At the hybrid DFT (HSE06) level, cubic CdSe (space group F4̄3m, no. 216) shows a calculated lowest direct bandgap of 1.52 eV and a calculated band gap including spin-orbit coupling of 1.39 eV. Experiment gives it a band gap of 1.7 eV (zincblende, 300 K) and a band gap of 1.7 eV (sphalerite, 300 K, direct).
According to r2SCAN+rVV10, Al₂SrS₄ (space group Cccm, no. 66) has a calculated lowest direct bandgap of 4.26 eV.
According to hybrid DFT (HSE06), chalcopyrite SnCdP₂ (space group I4̄2d, no. 122) has a calculated lowest direct bandgap of 1.20 eV and a calculated band gap including spin-orbit coupling of 1.19 eV. When SnCdP2 (I-42d) is measured, the band gap is 1.23 eV (77 K, direct, A transition, photoluminescence) and the band gap is 1.17 eV (chalcopyrite, 298 K, direct).
At the hybrid DFT (HSE06) level, ZrMgO₃ (space group R3̄, no. 148) shows a calculated lowest direct bandgap of 6.25 eV and a calculated band gap including spin-orbit coupling of 6.23 eV.
According to hybrid DFT (HSE06), Cd₂HgO₃ (space group C2/m, no. 12) has a calculated lowest direct bandgap of 1.55 eV and a calculated band gap including spin-orbit coupling of 1.41 eV.
According to hybrid DFT (HSE06), Hf3SnO8 (space group P1) has a calculated lowest direct bandgap of 5.37 eV and a calculated band gap including spin-orbit coupling of 5.35 eV.
According to DFT (r2SCAN), wolframite InTaO4 (space group P2/c) has a calculated lowest direct bandgap of 4.45 eV.
At the DFT (r2SCAN) level, alpha-Al2O3 (space group R-3c) shows a calculated lowest direct bandgap of 7.14 eV. Experimentally, it has a band gap of 8.8 eV (α (sapphire)).
According to hybrid DFT (HSE06), Zr₃SiO₈ (space group I4̄2m, no. 121) has a calculated lowest direct bandgap of 5.86 eV and a calculated band gap including spin-orbit coupling of 5.65 eV.
According to DFT (r2SCAN), In₂CdCu₂Se₅ (space group C222₁, no. 20) has a calculated lowest direct bandgap of 0.12 eV.
At the hybrid DFT (HSE06) level, GaCa₃As₃ (space group Pnma, no. 62) shows a calculated lowest direct bandgap of 1.03 eV and a calculated band gap including spin-orbit coupling of 0.95 eV.
At the hybrid DFT (HSE06) level, HfRb₂Te₃O₁₂ (space group R3̄m, no. 166) shows a calculated lowest direct bandgap of 3.92 eV and a calculated band gap including spin-orbit coupling of 3.45 eV.